DFT results

Na(110) on GaN(11−20) (wurtzite structure) by r2SCAN+rVV10 → interlayer distance at the interface 1.88 Å
tetragonal Ca4As2O(001)/monoclinic MgV2O6(001) by r2SCAN+rVV10 with HSE06 band edges → valence band lineup (film measured from the substrate) 3.38 eV, conduction band lineup (film measured from the substrate) 1.26 eV
Al3Sc(111)/CaF2(111) (fluorite structure) interface by r2SCAN+rVV10 → interlayer distance at the interface 2.15 Å
rhombohedral Ca2PI(10-14)/tetragonal LaOBr(001) by r2SCAN+rVV10 with HSE06 band edges → valence band lineup (film measured from the substrate) 3.36 eV, conduction band lineup (film measured from the substrate) 0.66 eV
NbGa3 on Ge(111) by r2SCAN with HSE06 band edges (remark: this method failed its lab check) → Schottky barrier Φn 0.77 eV, Schottky barrier Φp -0.12 eV
Fm-3m TiC(100) on C2/m MnPS3(001) by r2SCAN+rVV10 (remark: this method failed a lab check: work of separation) → interface separation energy 0.46 J m-2
cubic SrPd2(111) on top of cubic AcH2(111) by r2SCAN+rVV10 → interface separation energy 1.38 J m-2, closest atomic contact across the interface 1.71 Å, work function difference (film minus the substrate) 0.57 eV
InSe on WSTe by HSE06 with r2SCAN's spin-orbit shift → calculated energy gap of the bottom layer 1.649 eV, calculated energy gap of the top layer 2.388 eV
Ni(111)/Nb2C(01−12) (anti-CdI2 structure) interface by r2SCAN+rVV10 → interlayer distance at the interface 1.79 Å
orthorhombic K2Se3(110) on top of tetragonal PbTiO3(100) by r2SCAN+rVV10 → interface separation energy 0.51 J m-2, closest atomic contact across the interface 2.63 Å, dipole-induced potential shift at the interface -0.41 eV
V5Si3/Si(110) metal-semiconductor junction, with B segregation by r²SCAN → interfacial energy 1.27 J m-2
Ibam Ti6Ge5(010) on P2/c InTaO4(110) by r2SCAN+rVV10 with HSE06 band edges (remark: this method failed a lab check: a barrier's change between two metals on one substrate) → Schottky barrier Φn 1.23 eV, Schottky barrier Φp 4.13 eV
Ta2Co on InGaP2(001) by r²SCAN → interfacial energy 0.27 J m-2
a-Al0.5B0.5O0.33N0.78/GaN insulator-semiconductor interface by r2SCAN with hybrid band edges (remark: a learned potential made the glass; this method failed a lab check: barrier for electrons) → conduction band lineup (insulator measured from the semiconductor) 2.572 eV
Tl/GaSb(001) metal-semiconductor junction by r²SCAN → interfacial energy 0.47 J m-2
P4mm BaTiO3(110) on P3121 Se(10-10) by r2SCAN+rVV10 → interface separation energy 0.33 J m-2, closest atomic contact across the interface 2.60 Å, dipole-induced potential shift at the interface 0.10 eV
Ag(001) on WSi-ended W5Si3(110) (W5Si3 structure) by r2SCAN+rVV10 → work of interfacial separation per unit area 2.74 J m-2, effective work of adhesion min(W_sep, 2γ_metal) 2.59 J m-2, contact angle (CA) 0 °, interlayer distance at the interface 2.06 Å
C2/c Y2GeO5(20-1) on P63/mmc AgAlO2(11-20) by r2SCAN+rVV10 → interface separation energy 1.36 J m-2, closest atomic contact across the interface 1.76 Å, dipole-induced potential shift at the interface -0.04 eV
amorphous SiO2/predominantly crystalline HfO2 with an oxide layer of 75% lanthanum and 25% phosphorus by r2SCAN with HSE06's opening (remark: a learned potential made the glass) → calculated bandgap (slab calculation) 4.917 eV
rhombohedral As(0001) on top of cubic CdTe(110) by r2SCAN+rVV10 → closest atomic contact across the interface 3.34 Å, dipole-induced potential shift at the interface -0.04 eV
YZn3 on Ga2AsP(110) by r2SCAN with HSE06 band edges (remark: this method failed its lab check) → Schottky barrier Φn 0.91 eV, Schottky barrier Φp 0.89 eV
cubic CuBr(110) on top of cubic SiGe(110) by r2SCAN+rVV10 → interface separation work (W_sep) 1.17 J m-2, minimum atom–atom separation across the interface 2.20 Å, dipole-induced energy shift at the interface -0.03 eV
IrPb electrode on a-Al2O3 by r²SCAN (remark: a learned potential made the glass; this method failed a lab check: effective work function on HfO₂) → effective work function (EWF) 4.094 eV
tetragonal BaTiO3(100)/tetragonal AlInAs2(100) [zincblende (110)] by r2SCAN+rVV10 with HSE06 band edges → valence band lineup (film measured from the substrate) -2.90 eV, conduction band lineup (film measured from the substrate) -1.01 eV
Cu(111)/NaCl(110) (rock salt structure) interface by r2SCAN+rVV10 with HSE06 band edges → Schottky barrier Φn 2.78 eV
P-43m Cu3TaTe4(110) on Fd-3m ZnCr2O4(110) by r2SCAN+rVV10 with HSE06 band edges → valence band lineup (film measured from the substrate) 1.91 eV, conduction band lineup (film measured from the substrate) -0.71 eV
crystalline W3MoC4 electrode on a-Al2O3, interfacial oxygen 4.5 nm⁻² by r²SCAN (remark: a learned potential made the glass) → workfunction of the detached gate metal 6.084 eV
ZrSeS on antimonene by r2SCAN+rVV10 with HSE06 band edges (remark: unreliable, as it has next to no gap) → conduction band lineup (top layer measured from the bottom layer) -1.265 eV
body-centered tetragonal In(101) on top of trigonal CaIr2P2(0001) by r2SCAN+rVV10 (remark: this method failed a lab check: work of separation) → interface separation energy 1.65 J m-2
Ga0.1875Al0.8125N/In0.0625Al0.0625Ga0.875N heterojunction, pseudomorphic on GaN(0001) by HSE06 + SOC (remark: this method failed a lab check: barrier for holes) → valence band lineup (first layer measured from the second layer) -0.473 eV
Se in place of As at the interface of Pt(001) on GaAs(001), 1.56×10¹⁴ per cm² by r²SCAN (remark: a lone dopant may differ; an idealized interface; this method failed its lab check on Si and Ge) → ΦBn 0.59 eV, Schottky barrier height to p-type material, φBp 0.37 eV
Pd on AlGaN2(10-10) by r2SCAN with HSE06 band edges (remark: this method failed its lab check) → Schottky barrier Φn 2.44 eV, Schottky barrier Φp 1.74 eV